monoclinic Ce₂Si₂O₇ by r²SCAN+U → bulk-to-shear modulus ratio 2.44, longitudinal acoustic velocity 5.30 km s⁻¹, transverse speed of sound 2.73 km s⁻¹, average elastic wave velocity vm 3.06 km s⁻¹, Debye temperature TD 376 K, theoretical minimum κL 1.0 W/mK